First-principles data

Calculations on trigonal CoCu2Ni3 (space group P-3m1) with DFT (PBEsol) yield a c13 of 118.4 GPa, a c33 of 374.3 GPa, a c44 of 75.53 GPa, a largest local magnetic moment (spin contribution) of 1.700 Bohr magnetons, a polycrystalline Poisson's ratio ν (Hill average) of 0.309 and a longitudinal sound velocity vl (polycrystalline) of 5.896 km/s.
Calculations on tetragonal Au2RhY (space group I4/mmm) with DFT-LDA yield a c13 of 128.7 GPa, a c33 of 226.5 GPa, a c44 of 77.14 GPa, a polycrystalline Poisson's ratio ν (Hill average) of 0.335, a longitudinal sound velocity vl (polycrystalline) of 4.189 km/s and a polycrystalline shear wave velocity of 2.088 km/s.
With DFT (PBEsol), we obtain for rhombohedral ordered TiPtGe0.5Si0.5 (space group R3m) a c13 of 113.1 GPa, a c33 of 294.0 GPa, a c44 of 60.85 GPa and a polycrystalline Poisson's ratio ν (Hill average) of 0.325.
Calculations on tetragonal BeSb2Si (space group I-42d) with DFT (PBEsol) yield a c13 of 41.53 GPa, a c33 of 103.1 GPa, a c44 of 49.93 GPa, a polycrystalline Poisson's ratio ν (Hill average) of 0.230, a longitudinal sound velocity vl (polycrystalline) of 4.936 km/s and a polycrystalline shear wave velocity of 2.925 km/s.
With DFT (PBEsol), we obtain for tetragonal AgInMg2S4 (space group I-42m) a c13 of 52.97 GPa, a c33 of 68.94 GPa, a c44 of 24.39 GPa and a polycrystalline Poisson's ratio ν (Hill average) of 0.372.
Calculations on hexagonal AlCoTi (space group P-62m) with DFT (PBEsol) yield a c13 of 122.1 GPa, a c33 of 205.4 GPa, a c44 of 94.82 GPa, a largest local magnetic moment (spin contribution) of 0.244 Bohr magnetons, a polycrystalline Poisson's ratio ν (Hill average) of 0.327 and a longitudinal sound velocity vl (polycrystalline) of 6.702 km/s.
Calculations on Al4PAs2Sb (space group I-42m) with DFT (PBEsol) yield a c13 of 53.22 GPa, a c33 of 103.4 GPa, a c44 of 49.11 GPa, a polycrystalline Poisson's ratio ν (Hill average) of 0.272, an empirically predicted hardness HV of 5.698 GPa and a longitudinal sound velocity vl (polycrystalline) of 5.776 km/s.
With DFT (PBEsol), we obtain for trigonal Co2Ge2NiPd (space group P3m1) a c13 of 130.1 GPa, a c33 of 279.5 GPa, a c44 of 55.91 GPa, a largest local magnetic moment (spin contribution) of 0.230 Bohr magnetons, a polycrystalline Poisson's ratio ν (Hill average) of 0.360 and a longitudinal sound velocity vl (polycrystalline) of 5.410 km/s.
Calculations on YPdAuAg (space group I-4m2) with DFT (PBEsol) yield a c13 of 107.3 GPa, a c33 of 183.1 GPa, a c44 of 57.41 GPa, a polycrystalline Poisson's ratio ν (Hill average) of 0.353, a longitudinal sound velocity vl (polycrystalline) of 3.928 km/s and a polycrystalline shear wave velocity of 1.872 km/s.
With DFT (PBEsol), we obtain for tetragonal AgBiNi6 (space group P4/mmm) a c13 of 144.4 GPa, a c33 of 231.8 GPa, a c44 of 81.74 GPa, a maximum zone-centre vibrational frequency of the computational cell of 249.9 cm⁻¹, a largest local magnetic moment (spin contribution) of 0.221 Bohr magnetons and a polycrystalline Poisson's ratio ν (Hill average) of 0.346.
With DFT (PBEsol), we obtain for Cs2NbSeCl5 (space group I4mm) a c13 of 8.03 GPa, a c33 of 15.67 GPa, a c44 of 6.52 GPa, a polycrystalline Poisson's ratio ν (Hill average) of 0.281, a longitudinal sound velocity vl (polycrystalline) of 2.271 km/s and a polycrystalline shear wave velocity of 1.254 km/s.
With DFT (PBEsol), we obtain for rhombohedral Cd6MgSeTe6 (space group R3m) a c13 of 28.03 GPa, a c33 of 67.21 GPa, a c44 of 12.19 GPa and a polycrystalline Poisson's ratio ν (Hill average) of 0.347.
Calculations on Co4PdNi (space group P3m1) with r2SCAN meta-GGA yield a c13 of 116.8 GPa, a c33 of 366.4 GPa, a c44 of 66.78 GPa, a largest local magnetic moment (spin contribution) of 2.004 Bohr magnetons, a polycrystalline Poisson's ratio ν (Hill average) of 0.315 and a longitudinal sound velocity vl (polycrystalline) of 5.806 km/s.
With DFT (PBEsol), we obtain for tetragonal AgGaPd2 (space group P4/mmm) a c13 of 141.6 GPa, a c33 of 188.7 GPa, a c44 of 75.51 GPa, a polycrystalline Poisson's ratio ν (Hill average) of 0.355, a longitudinal sound velocity vl (polycrystalline) of 4.549 km/s and a polycrystalline shear wave velocity of 2.157 km/s.
Calculations on MnPdNi4 (space group P4mm) with r2SCAN meta-GGA yield a c13 of 168.6 GPa, a c33 of 223.7 GPa, a c44 of 115.1 GPa, a largest local magnetic moment (spin contribution) of 3.887 Bohr magnetons, a polycrystalline Poisson's ratio ν (Hill average) of 0.325 and a longitudinal sound velocity vl (polycrystalline) of 5.540 km/s.
Calculations on Mg2Pb3S4Se (space group R-3m) with DFT (PBEsol) yield a c13 of 48.67 GPa, a c33 of 105.9 GPa, a c44 of 44.75 GPa, a polycrystalline Poisson's ratio ν (Hill average) of 0.284, a longitudinal sound velocity vl (polycrystalline) of 4.114 km/s and a polycrystalline shear wave velocity of 2.260 km/s.